Simulation summary

According to r²SCAN + SOC, C15H18N2O2S (space group P-1, #2) has a r2SCAN gap with the coupling of 3.17 eV.

At the DFT (r2SCAN) level, TaW7 (space group P4/mmm) shows a formation energy of -0.05 eV/atom.

At the r²SCAN+U level, CaLaMnRuO6 (space group Pc, #7) shows an electrons per atom (filled shells, Ru 4d) of 5.6, a band centre from the valence band top (filled shells, Ru 4d) of -4.81 eV, an electrons per atom (filled shells, O 2p) of 5.0 and a band centre from the valence band top (filled shells, O 2p) of -3.88 eV.

According to r²SCAN+rVV10, AuCl2 (gold(I,III) chloride) (space group P-1, #2) has a mean Bader charge (Au) of 0.64 e and a mean Bader charge (Cl) of -0.32 e.

At the DFT (r2SCAN) level, Sc4Ru3Ag (space group P4/mmm) shows a width of hyperbolic range of 0.00 eV and a mean interband ε2 from 800 to 2500 nm of 33.

At the r²SCAN+rVV10 level, C20H30Cl2O2P2Pt (space group P-1, #2) shows an electron mass (at 14° from the normal to the bc plane) of 2.5 m_e, an electron mass (at 9° from c) of 4.0 m_e and an electron mass (at 6° from the normal to the ac plane) of 17 m_e.

According to r²SCAN+rVV10, BaGe2S5 (space group Fd-3m, #227) has an electrons per atom (filled shells, Ba 5p) of 6.0, a band centre from the valence band top (filled shells, Ba 5p) of -12.00 eV, an electrons per atom (filled shells, Ge 4s) of 1.2, a band centre from the valence band top (filled shells, Ge 4s) of -9.94 eV, an electrons per atom (filled shells, Ge 4p) of 2.2 and an electrons per atom (filled shells, S 3p) of 4.7.

At the DFT (r2SCAN) level, MgZrMn4 (space group F-43m) shows a plasma frequency of 1.92 eV, a rms Fermi velocity of 1.84 ×10⁵ m/s and a resistivity times mean free path of 26.3 ×10⁻¹⁶ Ω m².

According to DFT (r2SCAN), the lanthanum copper gold germanide La2CuAu3Ge4 (space group P-4m2, #115) has a theoretical band gap with spin-orbit coupling of 0.00 eV.

According to DFT (r2SCAN), SrGe2F11 (space group Ima2) has a largest spin moment within a sphere of 0.44 μB, a mean spin splitting in the top 1 eV of filled states of 0.003 eV, a mean spin splitting in the bottom 1 eV of empty states of 0.00 eV and a best other order less best altermagnet of 0.0 meV per magnetic atom.

At the r²SCAN+rVV10 level, CsAg2I2Br (space group P2_1/m, #11) shows a field gradient Vzz (Br) of 14.4 ×10²¹ V/m², a field gradient's asymmetry (Br) of 0.77, a quadrupole coupling size (Br) of 108 MHz and a highest NQR line (Br) of 59.0 MHz.

At the r²SCAN+U+rVV10 shifted to the HSE06 gap level, Rb2VCl4F2 (space group C2/m, #12) shows a refractive index at long wavelengths of 1.73, an electronic permittivity of 2.99, a refractive index at 589 nm of 1.77, a birefringence at long wavelengths of 0.095, a birefringence at 589 nm of 0.119 and a Abbe number of 22.